First-principles data

Formula  Symmetry  System  Functional  Remark  Result
HfZrO4  Pc  Mn on the Hf site (Mn_Hf), total magnetic moment 3 μB for q = 0 and 4 μB for q = -1  r2SCAN + one-dimensional multiphonon theory with HSE06 coupling  the host also self-traps holes; near or past the s-wave limit, so it only shows fast capture; such values missed their lab check badly, and real capture can be far faster  hole trapping cross-section at room temperature, direct multiphonon mechanism, trap charge -1 before capture 3.5e-14 cm²
SF6 adsorbed on single-layer WSe2 without a substrate  -  undissociated, 0.66 molecules/nm²  HSE06-D3//r2SCAN+rVV10  not checked against measurements  adsorbate binding energy E_b (more negative = stronger binding) -0.28 eV
CF adsorbed on hydroxylated m-HfO2(-111), 2.3 terminal + 2.3 bridging OH nm⁻²  -  undissociated, 0.76 molecules/nm²  r2SCAN+rVV10  at best metastable, as a reacted form is lower in r2SCAN+rVV10  Bader charge on the adsorbate (net, positive for electron loss) 0.00 e; adsorption-induced change in vacuum level, ΔE_vac 0.14 eV; modulus of the adsorbate's Hirshfeld-projected spin magnetic moment 0.53 μ_B
reaction hfac* + HI* → Hhfac* + I* on Ru(0001)  -  Hhfac: hexafluoroacetylacetone (enol), hfac: hexafluoroacetylacetonate  r2SCAN+rVV10//rev-vdW-DF2  the same calculation in rev-vdW-DF2 missed its lab check; a lower minimum lies just before the saddle; the top lies below the separated reactants or products  E_a relative to separately adsorbed reactants -0.30 eV
tetragonal PbTiO3(001) film (space group P4mm) between two short-circuited SrO-terminated SrMoO3(001) electrodes  -  17 cation layers, TiO2-terminated, cubic perovskite SrMoO3 strained to match the film, abrupt interfaces, single domain  r2SCAN+rVV10  not checked against measurements; carriers spilled into the film in r2SCAN+rVV10, so barriers and fields reflect a pinned band edge, not the interface  zero-field polarization P_z of the local structure in the middle of the film 66.6 μC cm⁻²
[Ru(C6H8N3O2)(H2O)3]2+ (solvent: water)  -  octahedral, doublet, ligand bound by 1 amine N, 1 carboxyl O and 1 ring N, protonated at ring N; ligand, in any protonation state: L-histidinate  ωB97M-V/SMD//B3LYP-D4 with no outer waters  -  IAO partial charge of Ru 1.29 e; intrinsic atomic orbital charge on the L-histidinate ligand 0.11 e; mean IAO partial charge on the H₂O ligands 0.20 e; IAO partial charge of the most positively charged hydrogen atom 0.451 e; Ru spin population 0.92
the gas-phase dissociative electron attachment e⁻ + Si(GeH3)F3 → SiF3 + GeH3⁻  -  -  B2GP-PLYP-D3(BJ)//ωB97X-D3(BJ)  not checked against measurements  thermodynamic threshold energy at 0 K 1.87 eV
gaseous Ga(acac)  -  name: (acetylacetonato)gallium  B2GP-PLYP-D3(BJ)//ωB97X-D3(BJ)  not checked against measurements  vertical IP 8.53 eV; first adiabatic ionization energy 7.85 eV; electron affinity (adiabatic) 0.16 eV; anion VDE 0.48 eV
monoclinic ZrO2  -  Ti interstitial defect (Ti_i)  r2SCAN with HSE06 band edges  a lower state may be missing; less sure for a partly filled d or f shell; an unsure finite-size correction; the host's gap may be too narrow  charge-state transition level (+4/+3) referenced to the VBM 2.50 eV; charge-state transition level (+4/+3) under the CBM 2.71 eV
perovskite SrTiO3 with 1 Al for Ti and 1 Ta for Ti in 8 formula units  -  lowest arrangement found, stress-free, space group Pm, pseudocubic axes a ≤ b ≤ c  r2SCAN+rVV10  not checked against measurements; the cell is polar, so this may be a frozen ferroelectric's response; omits the quantum motion that keeps real SrTiO3 non-polar; includes local shifts around the defects  ionic polarisation (point-charge model, formal valences) 4.8 μC cm⁻²
InGaZnO4  P2/m  N–F defect pair (N_O–F_O), Ga and Zn ordered in rows, charge +1, spin 1/2, on the O site with 2 Ga and 2 Zn at a mean 2.03 Å and the O site with 3 In and 1 Zn at a mean 2.12 Å, about Cs symmetry, nucleus: Zn with 3 O at 1.94 to 2.15 Å, 1 N at 1.95 Å and 1 F at 2.20 Å, 1.95 Å from the atom with the most spin  HSE06  -  zinc-67 nuclear quadrupole coupling constant (NQCC) 29.2 MHz; nuclear quadrupole coupling asymmetry η 0.56; Voronoi spin population of the atom 0.005 electrons; net s-electron spin within the atom's projector augmented-wave sphere -0.007 electrons; net p-electron spin within the atom's projector augmented-wave sphere -0.004 electrons; integrated d spin density inside the atomic PAW sphere 0.012 electrons
Si–O hydrolysis (cluster: Si(OH)3-OSi(OH)3, model for: SiO2, reagent and solvent: water)  -  competing associative path, not the lowest found, 3 extra explicit waters, pure water  r2SCAN-D4/SMD//B3LYP-D4  this method missed its lab check  Gibbs energy of activation at 25 °C taken as the largest increase from the reactants or any preceding minimum 75.2 kJ mol⁻¹
reaction of Al(N(CH3)2)3* with Ta(CH3)3Cl2* to form Al(N(CH3)2)3Cl* and Ta(CH3)3Cl* on Al-terminated Al3Ta(110)  -  -  r2SCAN+rVV10//rev-vdW-DF2  the same calculation in rev-vdW-DF2 missed its lab check; an adsorbed state has a lower form, perhaps behind a barrier  E_a relative to separately adsorbed reactants 0.44 eV
clean (0001)-oriented α-Al2O3 slab  -  etch step *AlCl2 + HCl(g) → *AlCl2-Cl + H (on 1 O) (HCl splitting its H-Cl bond; once the site has reacted with 2 HCl), simulation cell with a 1.37 nm² cross-section parallel to the surface  HSE06-D3(BJ)//r2SCAN+rVV10  not checked against measurements; other bonds change too  ΔE from the separated reactants to the product -2.66 eV
MoP  P-6m2  Ru_i migration  HSE06 on r2SCAN geometries  not checked against measurements; a hybrid on so coarse a k-mesh is unreliable in a metal  activation energy for migration within the (001) plane 1.45 eV
reaction 9 Cu(P(CH3)3)Cp(g) + 13 [Al(CH3)2Cl]2(g) → Cu9Al4(s) + 9 AlCp(g) + 13 Al(CH3)Cl2(g) + 9 P(CH3)3(g) + 39 CH3(g)  -  -  RPBE//rev-vdW-DF2  this method missed its lab check, putting depositions too far uphill  ΔE_elec of reaction 80.14 eV; Δ_rG at 200 °C, p_i = 1 bar for every gas 42.01 eV; Δ_rG at 300 °C, p_i = 1 bar for every gas 35.13 eV; Δ_rG at 400 °C, p_i = 1 bar for every gas 28.35 eV
SiF3–CH3 + HF (aqueous Si–C cleavage, low-k organosilicate cluster model)  -  4 extra explicit H2O, [etchant] = 1 M, associative pathway  r2SCAN-D4/SMD//B3LYP-D4  this method missed its lab check  Gibbs energy of activation at 25 °C taken as the largest increase from the reactants or any preceding minimum 124.6 kJ mol⁻¹; lg(k/s⁻¹) per bond from Eyring theory at 25 °C and c(etchant) = 1 mol/L -9.0
the gas-phase dissociation IMe → C4H5N2 (SMILES C[N+]1=[C-][N]C=C1) + CH3  -  parent molecule: 1,3-dimethylimidazol-2-ylidene  ωB97M-V//ωB97X-D3(BJ)  not checked against measurements  energy required to break the bond at T = 0 K 3.33 eV
Co at the Cu Σ3 (112)[1-10] symmetric tilt GB (fcc)  -  one solute per 0.63 nm² of boundary area  PBEsol  only its sign in r2SCAN was checked against measurements  effect of solute on work of separation, per solute atom, Rice-Wang (positive = cohesion-enhancing, negative = embrittling), ground-state solute site on either fracture surface 0.01 eV
zinc-blende SiGe  F-43m  Br migration by the interstitial mechanism, an ordered alloy, path: the lowest for long-range travel, charge -1  r²SCAN  a rival form or path lies close; not checked against measurements  migration energy E_m at ΔV/V_0 = -1.5% (hydrostatic) 1.369 eV; migration energy E_m at ΔV/V_0 = +1.5% (hydrostatic) 1.337 eV; E_m at -2% biaxial (001) in-plane strain, most favourable orientation 1.267 eV; minimum hopping barrier among orientations at ε = -1% under uniaxial stress σ ∥ [110] 1.349 eV; minimum hopping barrier among orientations at ε = +1% under uniaxial stress σ ∥ [110] 1.365 eV
(10-10)-cut slab of B4 (wurtzite, P63mc) ZnO with 6 cationic layers and vacuum on both sides  -  2 by 1 cell, each surface having taken up 2 HF for every 34 Å²  r2SCAN on r2SCAN+rVV10 geometries  not checked against measurements  surface energy σ (mean of both faces, relative to the crystal and free HF at 0 K) -0.33 J m-2; E_rel (refs. bulk P63mc WZ and free HF, 0 K) -56.9 meV per cation; reaction energy per HF taken up by the bare film (negative if exothermic) -1.513 eV
gas-phase reaction Hf(NHtBu)(NMe2)3 → Hf(NMe2)3 + NHtBu  -  -  a collision-limit estimate on ωB97M-V//PBE0-D3(BJ)  not checked against measurements  common logarithm of an upper bound on the high-pressure-limit rate constant in s⁻¹ at 200 °C -27.4; common logarithm of an upper bound on the high-pressure-limit rate constant in s⁻¹ at 300 °C -19.1; common logarithm of an upper bound on the high-pressure-limit rate constant in s⁻¹ at 400 °C -13.3
hexagonal La2O3  -  V_O-mediated F_O diffusion, path: the lowest for long-range travel within one plane, charge +3  r²SCAN  the pair may not be bound; a rival form or path lies close; not checked against measurements  migration energy E_m at ΔV/V_0 = -1.5% (hydrostatic) 0.721 eV; migration energy E_m at ΔV/V_0 = +1.5% (hydrostatic) 0.627 eV; migration energy at -2% biaxial strain in the (001) plane 0.779 eV; migration energy at +2% biaxial strain in the (001) plane 0.570 eV; minimum hopping barrier among orientations at ε = -1% under uniaxial stress σ ∥ [100] 0.675 eV; minimum hopping barrier among orientations at ε = +1% under uniaxial stress σ ∥ [100] 0.651 eV
an O vacancy with added H near the interface of amorphous SiO2 on amorphous InGaZnO4 (model 2)  -  1.7 Å into the amorphous SiO2 from interface 1  HSE06  one site in one model; the passivant doesn't stay bonded at the defect; this method missed its lab check  A_iso(29Si) of the atom with the highest spin population, q = +2 -1175.7 MHz